First-principles data

Zr4NiGe in P4/mcc, #124 / r²SCAN / average Bader volume of Zr: 18.6 Å^3 / average Bader volume of Ni: 19.2 Å^3 / average Bader volume of Ge: 22.2 Å^3
SrGaOsO6 in P312, #149 / r²SCAN / average Bader volume of Sr: 17.8 Å^3 / average Bader volume of Ga: 7.0 Å^3 / average Bader volume of Os: 9.5 Å^3 / average Bader volume of O: 14.6 Å^3
Sn3(P2O7)2 in P21/c / r²SCAN / average Bader volume of Sn: 19.4 Å^3 / average Bader volume of P: 2.8 Å^3 / average Bader volume of O: 16.3 Å^3
Cu2Sb-type MnFeAs / r²SCAN / average Bader volume of Mn: 12.0 Å^3 / average Bader volume of Fe: 11.6 Å^3 / average Bader volume of As: 20.3 Å^3
C10H20I2Si2 in P-1, #2 / r²SCAN+rVV10 / average Bader volume of Si: 4.5 Å^3 / average Bader volume of C: 13.9 Å^3 / average Bader volume of H: 7.2 Å^3 / average Bader volume of I: 44.9 Å^3
La4GePSe2 in P2/m, #10 / r²SCAN+rVV10 / average Bader volume of La: 23.3 Å^3 / average Bader volume of Ge: 35.5 Å^3 / average Bader volume of P: 33.1 Å^3 / average Bader volume of Se: 34.3 Å^3
FrYTe4 in P4/nbm, #125 / r²SCAN+rVV10 / average Bader volume of Fr: 45.7 Å^3 / average Bader volume of Y: 16.4 Å^3 / average Bader volume of Te: 40.1 Å^3
SrRh2GaGe in P4/nmm, #129 / r²SCAN / average Bader volume of Sr: 17.3 Å^3 / average Bader volume of Rh: 21.5 Å^3 / average Bader volume of Ga: 15.8 Å^3 / average Bader volume of Ge: 17.4 Å^3
Ti2AlSn in I-4m2 / r²SCAN / average Bader volume of Ti: 12.8 Å^3 / average Bader volume of Al: 18.7 Å^3 / average Bader volume of Sn: 26.2 Å^3
K2SrNpO4 in P2/m, #10 / r²SCAN+U / average Bader volume of K: 19.7 Å^3 / average Bader volume of Sr: 16.9 Å^3 / average Bader volume of Np: 17.3 Å^3 / average Bader volume of O: 16.8 Å^3
TlUO3F in P21/m, #11 / r²SCAN / average Bader volume of Tl: 28.8 Å^3 / average Bader volume of U: 14.2 Å^3 / average Bader volume of O: 14.7 Å^3 / average Bader volume of F: 12.5 Å^3
Ba2AsI in R-3m, #166 / r²SCAN+rVV10 / average Bader volume of Ba: 30.6 Å^3 / average Bader volume of As: 48.1 Å^3 / average Bader volume of I: 55.7 Å^3
Mg5Rh6Al in Immm, #71 / r²SCAN / average Bader volume of Mg: 5.1 Å^3 / average Bader volume of Rh: 23.6 Å^3 / average Bader volume of Al: 6.1 Å^3
La6N5F in C2/m, #12 / r²SCAN / average Bader volume of La: 20.8 Å^3 / average Bader volume of N: 16.7 Å^3 / average Bader volume of F: 13.3 Å^3
BiRuS in P21/c, #14 / r²SCAN / average Bader volume of Bi: 24.0 Å^3 / average Bader volume of Ru: 16.2 Å^3 / average Bader volume of S: 18.9 Å^3
Pd3Pt2Au2 in P-1, #2 / r²SCAN / average Bader volume of Pd: 14.6 Å^3 / average Bader volume of Pt: 16.7 Å^3 / average Bader volume of Au: 16.5 Å^3
La2YHfAs4 in P2/m, #10 / r²SCAN+rVV10 / average Bader volume of La: 22.3 Å^3 / average Bader volume of Y: 15.4 Å^3 / average Bader volume of Hf: 15.3 Å^3 / average Bader volume of As: 31.4 Å^3
RbNaTl4 in P6/mmm / r²SCAN / average Bader volume of Rb: 32.7 Å^3 / average Bader volume of Na: 10.8 Å^3 / average Bader volume of Tl: 40.7 Å^3
ScPd2Al4 in Pnma / r²SCAN / average Bader volume of Sc: 11.9 Å^3 / average Bader volume of Pd: 31.4 Å^3 / average Bader volume of Al: 10.3 Å^3
KLi2SbS4 in I-42m, #121 / r²SCAN / average Bader volume of K: 20.4 Å^3 / average Bader volume of Li: 4.2 Å^3 / average Bader volume of Sb: 18.2 Å^3 / average Bader volume of S: 36.3 Å^3
TaF5 (tantalum pentafluoride) in Pnma, #62 / r²SCAN+rVV10 / average Bader volume of Ta: 8.9 Å^3 / average Bader volume of F: 15.1 Å^3
Sc4ZrRu in P4/mmm, #123 / r²SCAN / average Bader volume of Sc: 15.9 Å^3 / average Bader volume of Zr: 37.8 Å^3 / average Bader volume of Ru: 31.3 Å^3
Zr2Ir9Zn in P4/mmm, #123 / r²SCAN / average Bader volume of Zr: 10.8 Å^3 / average Bader volume of Ir: 16.6 Å^3 / average Bader volume of Zn: 9.4 Å^3
Sr2MnRh4Sb3 in P-4m2, #115 / r²SCAN / average Bader volume of Sr: 18.2 Å^3 / average Bader volume of Mn: 14.3 Å^3 / average Bader volume of Rh: 22.5 Å^3 / average Bader volume of Sb: 23.8 Å^3
C2H12F6N2Si (methylammonium hexafluorosilicate) in C2/c, #15 / r²SCAN+rVV10 / average Bader volume of N: 13.0 Å^3 / average Bader volume of H: 4.4 Å^3 / average Bader volume of Si: 2.3 Å^3 / average Bader volume of C: 9.2 Å^3 / average Bader volume of F: 15.0 Å^3
SrTa2V2O11 in Cm, #8 / r²SCAN / average Bader volume of Sr: 17.3 Å^3 / average Bader volume of Ta: 9.1 Å^3 / average Bader volume of V: 7.7 Å^3 / average Bader volume of O: 16.5 Å^3
Sr6Ti3MoO14 in Pmm2, #25 / r²SCAN+U / average Bader volume of Sr: 16.2 Å^3 / average Bader volume of Ti: 6.6 Å^3 / average Bader volume of Mo: 9.9 Å^3 / average Bader volume of O: 13.4 Å^3
MgCrB14 in Imma, #74 / r²SCAN / average Bader volume of Mg: 5.7 Å^3 / average Bader volume of Cr: 8.3 Å^3 / average Bader volume of B: 7.8 Å^3
MoNi14Cu in P4/mmm, #123 / r²SCAN / average Bader volume of Mo: 12.7 Å^3 / average Bader volume of Ni: 10.7 Å^3 / average Bader volume of Cu: 10.5 Å^3
Sr3Cu2Si4 in C2/m / r²SCAN / average Bader volume of Sr: 19.4 Å^3 / average Bader volume of Cu: 20.6 Å^3 / average Bader volume of Si: 26.0 Å^3
KTlBa2I6 in R3, #146 / r²SCAN+rVV10 / average Bader volume of K: 23.0 Å^3 / average Bader volume of Tl: 34.4 Å^3 / average Bader volume of Ba: 30.1 Å^3 / average Bader volume of I: 59.3 Å^3
Li2Pd3P in R-3m, #166 / r²SCAN / average Bader volume of Li: 3.8 Å^3 / average Bader volume of Pd: 22.2 Å^3 / average Bader volume of P: 16.7 Å^3